{"compound": "wadsleyite (Mg2SiO4)", "system": "at p = 20 GPa", "method": "r²SCAN", "longest distance from O to its first shell of neighbours [Å]": 1.977, "change in volume [%]": -8.913}
{"compound": "C11H17NO3", "space_group": "P1, triclinic", "method": "rVV10", "longest distance from O to its first shell of neighbours [Å]": 1.452}
{"compound": "TcPdO4", "space_group": "P21/c, monoclinic", "system": "+1.5% (001) biaxial strain", "method": "r²SCAN", "longest distance from O to its first shell of neighbours [Å]": 2.144, "strain normal to the (001) plane [%]": -1.267}
{"compound": "BaCr2O5", "space_group": "Pmmn, orthorhombic", "system": "uniaxially strained by +1.5% along [001]", "method": "HSE06", "longest distance from O to its first shell of neighbours [Å]": 2.000, "mean transverse strain [%]": -0.348}
{"compound": "PbHfSiO5", "space_group": "C2/c, monoclinic", "system": "+1.5% (100) biaxial strain", "method": "r²SCAN", "longest distance from O to its first shell of neighbours [Å]": 2.020, "strain normal to the (100) plane [%]": -0.675}
{"compound": "K2TaNbO6", "space_group": "Cm", "system": "+2% uniaxial strain along [001], other dimensions held", "method": "r²SCAN", "remark": "doubtful: two programs disagree under PBEsol", "longest distance from O to its first shell of neighbours [Å]": 2.210}
{"compound": "Ag5BiO5", "space_group": "C2/m, monoclinic", "system": "+1.6% (001) biaxial strain", "method": "r²SCAN", "longest distance from O to its first shell of neighbours [Å]": 2.463, "strain normal to the (001) plane [%]": -1.770}
{"compound": "Ba4Mg4AsP3O2", "space_group": "Amm2", "system": "-3% biaxial strain in the (010) plane", "method": "HSE06", "longest distance from O to its first shell of neighbours [Å]": 2.146, "strain normal to the (010) plane [%]": 0.354}
{"compound": "MnSO4", "space_group": "Cmcm, orthorhombic", "system": "-1.2% (001) biaxial strain", "method": "r²SCAN", "longest distance from O to its first shell of neighbours [Å]": 1.498, "strain normal to the (001) plane [%]": 1.266}
{"compound": "R-Nb2O5", "system": "-0.75% (100) biaxial strain", "method": "HSE06", "longest distance from O to its first shell of neighbours [Å]": 2.198}
{"compound": "NbVO5", "space_group": "Cc", "system": "+1% uniaxial strain along [010]", "method": "r²SCAN", "longest distance from O to its first shell of neighbours [Å]": 2.165, "mean transverse strain [%]": -0.264}
{"compound": "Ta3O8", "space_group": "Pmma, orthorhombic", "method": "r²SCAN", "longest distance from O to its first shell of neighbours [Å]": 2.121}
{"compound": "C3H3BrN2O3", "space_group": "P21/m, monoclinic", "system": "+0.5% (100) biaxial strain", "method": "HSE06+D3", "longest distance from O to its first shell of neighbours [Å]": 1.440, "strain normal to the (100) plane [%]": -0.634}
{"compound": "La4CuO7", "space_group": "C2/m, monoclinic", "system": "uniaxially strained by -1.6% along [100]", "method": "r²SCAN", "longest distance from O to its first shell of neighbours [Å]": 2.512, "mean transverse strain [%]": 0.668}
{"compound": "MgBi2O4", "space_group": "C2/m, monoclinic", "system": "at p = 6 GPa", "method": "HSE06", "longest distance from O to its first shell of neighbours [Å]": 2.318, "change in volume [%]": -9.122}
{"compound": "Magnéli phase W10O29", "method": "r²SCAN", "remark": "doubtful: the result may have an error that comes from the set-up or the analysis", "longest distance from O to its first shell of neighbours [Å]": 2.226}